Crystal	Space group	Functional	Remark	Result
Zr₄SiGe₃	No. 6	DFT (PBEsol)	-	mean atomic volume 18 Å^3/atom
ScNaS₂	No. 164	DFT-LDA	-	bulk modulus K 63 GPa
InScY₂N₄	No. 123	r2SCAN meta-GGA	-	cell parameter a 4.768 Å; c 4.745 Å; crystallographic density D_x 6.058 g/cm^3; nearest-neighbor distance averaged over all atoms 2.373 Å
LuYLaF₃Br₆	No. 8	r²SCAN+D3(BJ)-ATM	-	effective mass of electrons 1.01 m_0
Al₃TaZr₅C₃	No. 8	r2SCAN meta-GGA	-	mean atomic volume 17 Å^3/atom
FeNiCu2	I-4m2	r2SCAN meta-GGA	without LO-TO splitting	maximum zone-center phonon frequency (no LO-TO splitting) 270 cm⁻¹
Zn₃CaO₄	No. 115	MACE-MPA-0+D3(BJ) (machine-learned potential)	without LO-TO splitting	maximum zone-center phonon frequency (no LO-TO splitting) 532 cm⁻¹
GaCuPdMg	No. 216	MACE-MPA-0 (machine-learned potential)	-	lowest zone-centre optic mode frequency (negative when imaginary) 96.31 cm⁻¹
Ca2PtH4	I4/mmm	PET-OMAD-S (machine-learned potential)	-	lowest zone-centre optic mode frequency (negative when imaginary) 121.5 cm⁻¹
BiLaLi₂Te₄	No. 10	BEEF-vdW	-	enthalpy of formation -0.9 eV/atom
Sr₂CsO₆I	No. 148	r²SCAN+D4	doubtful	m_h* (harmonic average over directions) 3.351 m_0
HgMgTe₂	No. 160	r2SCAN meta-GGA	-	lowest zone-centre optic mode frequency (negative when imaginary) 26.50 cm⁻¹; mean κ_lat (T = 300 K) 2.058 W/m-K; lattice thermal conductivity perpendicular to the c axis at 300 K 2.346 W/m-K; c-axis lattice thermal conductivity at 300 K 1.482 W/m-K; direction-averaged lattice contribution to the thermal conductivity at 300 K with every element isotopically pure 2.076 W/m-K